Calculated properties

| Crystal | Symmetry | Case | Method | Remark | Result |
|---|---|---|---|---|---|
| reactant complex of the gas-phase ligand exchange Ir(EtCp)(CO)2 + Al(CH3)3 → Ir(CH3)(CO)2 + Al(EtCp)(CH3)2 | - | spin-zero state | r2SCAN-D4//ωB97X-D3(BJ) | not checked against measurements | ΔH_298 with respect to the isolated reactants -63.7 kJ mol⁻¹ |
| monolayer of MoS2 with S replaced by F at 1.4 per nm² | - | recoil ejection of MoF from the surface, collective outward surface-normal recoil of 15.72 eV on MoF with its co-shared ligands, 5 Mo-S and 2 F-Mo substrate bonds, Mo 1.58 Å below the highest atom, 1.40 nm² cell, 0 K, one trajectory | r2SCAN molecular dynamics | - | MoF restoring force (t = 10.24 fs) 10.68 eV/Å; MoF restoring force (t = 22.61 fs) 7.63 eV/Å; MoF restoring force (t = 40.31 fs) 0.92 eV/Å; MoF restoring force (t = 54.83 fs) 0.32 eV/Å; MoF restoring force (t = 73.6 fs) 1.09 eV/Å; MoF restoring force (t = 91.1 fs) 1.42 eV/Å |
| BN | F-43m | Sb migration by the interstitial mechanism, path: the lowest for long-range travel, charge -1 | DFT-r2SCAN | a rival form or path lies close; not checked against measurements | volume of migration, defined as +∂Em/∂p 5.7 Å3; minimum ∂Em/∂ε_biax over orientations, (001) plane, tensile strain positive -443 meV/%; strain derivative of the migration barrier for biaxial strain in the (001) plane (tensile positive), maximum over orientations 8 meV/%; min. dE_m/dε over orientations (uniaxial stress ∥ [110], tensile ε > 0) -257 meV/%; (∂Em/∂ε)_max over orientations, uniaxial stress along [110], tension positive 105 meV/% |
| HfO2 | Pca21 | Mg on Hf's site next to a vacancy of O, charge -1, spin 1/2, on the O site with 3 Hf at a mean 2.10 Å, about C1 symmetry, nucleus: Hf with 6 O at 2.01 to 2.23 Å, 3.56 Å from the atom with the most spin | PBEsol on HSE06 geometries | hardly checked against measurements for such a metal; the electron may be partly the host's own; the orbital term is left out, and may be large; the isotropic part lacks core polarization | ¹⁷⁷Hf Fermi contact hyperfine interaction 103 MHz; ¹⁷⁷Hf anisotropic hyperfine parameter b (A∥ = a + 2b) 10.4 MHz |